- Na3PaV2Te6 in C2/m: r2SCAN+rVV10 mean atomic volume 28 Å^3/atom
- BaCoAl6 in P4/mmm: r²SCAN mean atomic volume 20 Å^3/atom
- Sc₂WSi₂ (scandium tungsten silicide) in P4/mbm: r²SCAN mean atomic volume 17 Å^3/atom
- Fr₂SrTa₂O₇ (francium strontium tantalum oxide) in I4/mmm: r²SCAN mean atomic volume 17 Å^3/atom
- Ac3Cu2CmO8 in P4mm: r2SCAN+U mean atomic volume 15 Å^3/atom
- intermetallic PtAu₂Bi₆ in P-31m: r2SCAN+rVV10 mean atomic volume 28 Å^3/atom
- intermetallic HoRhZn in Pnma: r²SCAN mean atomic volume 18 Å^3/atom
- intermetallic Sc₄RhPt₅ in C2/m: r²SCAN mean atomic volume 17 Å^3/atom
- NaBa₄U₃O₁₂ (sodium barium uranium oxide) in Im-3m: r2SCAN+U mean atomic volume 17 Å^3/atom
- LaNiRhGe₂ (lanthanum nickel rhodium germanide) in I-4m2: r²SCAN mean atomic volume 18 Å^3/atom
- LaGaZrO5 in C2/c: r²SCAN mean atomic volume 14 Å^3/atom
- intermetallic Ti₄MoPd in P4/mmm: r²SCAN mean atomic volume 16 Å^3/atom